Calculated properties

## O-site Cl dopant in a-InGaZnO$_{4}$ (270 K/ps quench), averaged over sites
HSE06 (relaxed in HSE06) results
remark: a learned potential made the glass; not checked against measurements; the sites that gave a value needn't be typical
reaction energy of filling the O vacancy (negative if favourable) (from ½Cl2, charge 0 when empty and +1 when filled, Fermi level at the conduction band minimum): -1.69 eV
reaction energy of filling the O vacancy (negative if favourable) (from ½Cl2, charge +2 when empty and +1 when filled, Fermi level at the conduction band minimum): -1.96 eV